Calculated properties

the reaction CH2CNH* → CH2CN* + H* on Co/Si-terminated CoSi2(110) by rev-vdW-DF2 → d(N–H) at the transition state for the bond being cleaved 1.57 angstrom, magnitude of the imaginary frequency at the transition state in the rigid-slab approximation 1065 cm^-1, transition-state net Bader charge of the adsorbate -1.60 e, E_ZPE(TS) − E_ZPE(IS) -0.22 eV
the reaction NH3* → NH2* + H* on Rh(111) precovered with 2.5 Me-amd per nm², 1.57 nm² cell, Me-amd: N,N'-dimethylacetamidinate by rev-vdW-DF2 → d(N–H) at the transition state for the bond being cleaved 1.66 angstrom, magnitude of the imaginary frequency at the transition state in the rigid-slab approximation 880 cm^-1, transition-state net Bader charge of the adsorbate -0.22 e, E_ZPE(TS) − E_ZPE(IS) -0.29 eV